Computed values

## ThGa2Br6 in #58
r2SCAN+rVV10 results
mean atoms-in-molecules (AIM) charge on Ga: 0.69 e
mean atoms-in-molecules (AIM) charge on Th: 2.43 e
mean atoms-in-molecules (AIM) charge on Br: -0.64 e